Compound; Space group; Case; Theory; Result
monoclinic Mg2Cd2TeSe3; C2, no. 5; -; r2SCAN meta-GGA; "density 4.55 g/cm³; energy above competing phases 40 meV/atom; cohesive energy 2.96 eV/atom"
tetragonal La16MnPd31B32C16; I-42m, no. 121; spin polarisation off; r2SCAN meta-GGA; "density 7.89 g/cm³; cohesive energy 5.92 eV/atom; states at Fermi level 0.35 per eV per atom"
tetragonal ThScRh8B8 (thorium scandium rhodium boride); P-4m2, no. 115; -; r2SCAN meta-GGA; "density 9.39 g/cm³; energy above competing phases 60 meV/atom; cohesive energy 6.32 eV/atom; states at Fermi level 0.39 per eV per atom"
triclinic PbMg7Sb8F40; P1, no. 1; -; r2SCAN meta-GGA; "density 4.40 g/cm³; energy above competing phases 50 meV/atom; cohesive energy 4.20 eV/atom"
rhombohedral intermetallic Rh2Pd3; R-3m, no. 166; -; r2SCAN meta-GGA; "density 12.09 g/cm³; energy above competing phases 33 meV/atom; cohesive energy 4.60 eV/atom; states at Fermi level 1.64 per eV per atom"
orthorhombic DySeF; Pnma, no. 62; -; HSE06+D3; "density 6.95 g/cm³; energy above competing phases 44 meV/atom"
tetragonal LaNi9Si2 (lanthanum nickel silicide); I4_1/amd, no. 141; -; r2SCAN meta-GGA; "density 8.13 g/cm³; energy above competing phases -29 meV/atom; cohesive energy 5.03 eV/atom; states at Fermi level 0.54 per eV per atom"
trigonal Li2TiN2 (lithium titanium nitride); P-3m1, no. 164; -; r2SCAN meta-GGA; "density 3.41 g/cm³; cohesive energy 4.71 eV/atom"